Mo(110) whose terrace holds 0.9 Br atoms per nm², etch step *MoBr2 + *Br → MoBr3(g) (the Mo is an adatom, and takes Br from the terrace), 1.12 nm² surface cell by r2SCAN+rVV10 (remark: other bonds change too; the saddle may be that of another motion) -> r(Mo-Br) at the TS, bond formed 2.75 Å, Mo-Br interatomic distance at the saddle point, shorter of two bonds the reaction breaks 4.21 Å, Mo-Br distance at the transition state, a bond that the reaction breaks, longer of two 5.27 Å, lower bound on the imaginary-mode wavenumber of the transition state 54 cm^-1